Simulation summary

(101) surface of α-cristobalite SiO2 with a single-silanol density of 4.9 nm⁻², surface O atom (bonded to Si, and to Si of the adsorbate; 0.3 Å below the adsorbate-free surface's top heavy atom) beside the adsorbed product of the step O-SiH3* + O3 → O-SiH2(OOOH)* (earlier: SiH3(NiPr2) binds at O-H and loses NiPr2 as HNiPr2), coverage 0.61 per nm² / r²SCAN ΔSCF on r²SCAN+rVV10 geometries (remark: its lab check passed, but had no case like this; the product may have lower forms) / BE(O 1s) relative to E_vac of the surface prior to adsorption (single-line experimental calibration) 538.08 eV / O 1s relative binding energy (substrate line set to zero) 0.11 eV / initial-state O 1s chemical shift referenced to the substrate signal 0.10 eV / core-hole screening contribution to the O 1s BE shift relative to the substrate signal 0.01 eV
amorphous HfO2 surface with F at an areal density of 6.7 atoms/nm², surface O atom (bonded to 3 Hf; 2.7 Å below the surface's top heavy atom; one of 12 alike) / HSE06 ΔSCF on r²SCAN+rVV10 geometries (remark: its lab check passed, but had no case like this; one small patch, and a learned potential made the glass; the surface is metastable, as it has a lower form) / O 1s XPS binding energy on the vacuum scale with single-line experimental calibration 535.74 eV / O 1s relative binding energy (substrate line set to zero) 0.12 eV
amorphous Al2O3 with 7.2 OH groups/nm², surface O atom (bonded to H and Al, and to Al of the adsorbate; 0.5 Å below the adsorbate-free surface's top heavy atom) beside intact adsorbed AlMeCl2, coverage 0.90 per nm² / HSE06 ΔSCF on r²SCAN+rVV10 geometries (remark: its lab check passed, but had no case like this; one small patch, and a learned potential made the glass; the surface is metastable, as it has a lower form) / BE(O 1s) relative to E_vac of the surface prior to adsorption (single-line experimental calibration) 538.13 eV / O 1s relative binding energy (substrate line set to zero) 2.14 eV